Simulation summary

Calculations on a Si dangling bond (backed by two Si and one Ge, a centre of the Pb family) near the interface of SiO2 on Si0.75Ge0.25(001) strained to Si (0.9 Å into the Si0.75Ge0.25 from interface 1, total charge 0, reaction: Si-H + H2S → Si-SH + H2) with RPBE (remark: one path at one site in one model; not checked against measurements) yield an energy of the transition state with respect to a lone neutral passivated site and a free H2S molecule of 2.71 eV.